Calculated properties

At the optB88-vdW level, 1T-HfSe2 (space group P-3m1) (+1.5% shear, axes [11-20] and [0001]) (remark: without LO-TO splitting) shows a highest zone-center phonon frequency of 207 cm⁻¹.
According to DFT-PBEsol, a sheet of ordered AlSe0.5S0.5 (in-plane strain: -0.75%, biaxial) (remark: doubtful) has an ionization potential of 6.1 eV.
At the r2SCAN+rVV10 level, zeta phase FeZn13 shows a density of states within about 0.4 eV of the Fermi level of 0.285 states/eV per atom.
According to DFT-PBEsol, ZrTiVN3 (space group P3m1) (-3% isotropic strain within the (11-20) plane) has a density of states within about 0.2 eV of the Fermi level of 0.497 states/eV per atom, an energy relative to the unstrained cell of 32.51 meV/atom and a mean in-plane stress, positive in tension of -18.21 GPa.
According to EAM (force field), MgAu2Al (space group P63/mmc) (ε_[0001] = -1%, uniaxial) has a volume of 19 Å³ per atom.
At the DFT (r2SCAN) level, VMoO5 (space group I4mm) shows a density of states within about 0.2 eV of the Fermi level of 0.290 states/eV per atom.
At the PET-OMat-S (machine-learned potential) level, Hf3WO8 (space group Amm2) shows a lowest optical phonon at the zone centre (negative if imaginary) of 90.39 cm⁻¹.
According to CHGNet 0.3.0+D3(BJ) (machine-learned potential), Cu2InScO4 (space group P-31m) has a volume of 13 Å³ per atom.
At the DFT-PBEsol level, Fe2Co2PdNi3 (space group Pmm2) shows a lattice constant a of 3.559 Å, a lattice constant b of 3.568 Å, a lattice constant c of 7.044 Å, a density of 9.503 g/cm³, a mean distance to the nearest neighbour of 2.466 Å and a shortest distance from Fe to its first shell of neighbours of 2.436 Å.
At the MACE-MPA-0 (machine-learned potential) level, PbHg3SeTe3 (space group P4/mmm) (remark: without LO-TO splitting) shows a highest zone-center phonon frequency of 104 cm⁻¹.
At the DFT-PBEsol level, ZrHfSiO6 (space group P2) shows a lattice constant a of 5.711 Å, a lattice constant b of 6.391 Å, a lattice constant c of 5.734 Å, a density of 3.502 g/cm³, a mean distance to the nearest neighbour of 1.768 Å and a β of the conventional cell of 116.9 °.
According to DFT-PBE, a sheet of AuCl (in-plane strain: -1%, biaxial) has an electron affinity of 3.6 eV.
At the MACE-MPA-0 (machine-learned potential) level, ordered Sn1.5Ge0.5C (space group C2221) (remark: without LO-TO splitting) shows a highest zone-center phonon frequency of 484 cm⁻¹.
According to DFT-PBEsol, TiSn2O6 (space group C2) has a static dielectric constant of 11.
According to DFT-PBEsol, SnGeSi2O8 (space group Pm) (-1% isotropic strain within the (001) plane) has a longest distance from O to its first shell of neighbours of 2.088 Å and a strain normal to the (001) plane of 1.070 %.
At the hybrid DFT (HSE06) level, 4H-SiC (P63mc starting geometry (form 2)) shows a calculated smallest direct gap of 4.417 eV. Experimentally, SiC (cubic, F-43m) has a smallest direct gap of 6.0 eV (300 K).